Within r²SCAN+rVV10, Pb$_{6}$H$_{18}$F$_{2}$N$_{2}$Pd (C2/m) is found to have an average distance from the Pb site to the atoms in its nearest-neighbour shell of 1.774 Å.
lead metasilicate (P2/c) was studied in DFT (PBEsol), where its average distance from the Pb site to the atoms in its nearest-neighbour shell equals 2.380 Å.
Within DFT (PBEsol), ZnPb$_{2}$NSb (P2$_{1}$/m) is found to have an average distance from the Pb site to the atoms in its nearest-neighbour shell of 2.649 Å.
Within r2SCAN meta-GGA, Pb$_{4}$Ge$_{7}$C$_{5}$ (Pm) is found to have an average distance from the Pb site to the atoms in its nearest-neighbour shell of 3.084 Å.
Within DFT (PBEsol), GePb$_{5}$C$_{2}$ (Pm) is found to have an average distance from the Pb site to the atoms in its nearest-neighbour shell of 2.978 Å.
Within r2SCAN meta-GGA, Pb$_{10}$Ca$_{3}$Sr$_{3}$ (C2) is found to have an average distance from the Pb site to the atoms in its nearest-neighbour shell of 3.463 Å.
Pb$_{4}$AuP$_{2}$ (C2/m) was studied in r2SCAN meta-GGA, where its average distance from the Pb site to the atoms in its nearest-neighbour shell equals 2.896 Å.
Nb$_{4}$Pb$_{2}$Ba$_{3}$O$_{15}$ (P3m1) was studied in HSE06 hybrid DFT (remark: doubtful: the result may have an error that comes from the set-up or the analysis), where its average distance from the Pb site to the atoms in its nearest-neighbour shell equals 2.756 Å.